First-principles data

| compound | symmetry | case | theory | remark | result |
|---|---|---|---|---|---|
| LaRh₆Sn₄ | #187 | - | DFT-PBEsol | - | E_f -0.57 eV atom⁻¹ |
| NbWS₂Te₂ | - | 2D slab | r²SCAN+SOC | doubtful: the cells may differ in a second way, such as a distortion that only some of them made, so their differences needn't come from the stated change | electronic DOS in a window of about ±0.4 eV centered on the Fermi energy 0.498 states/eV per atom |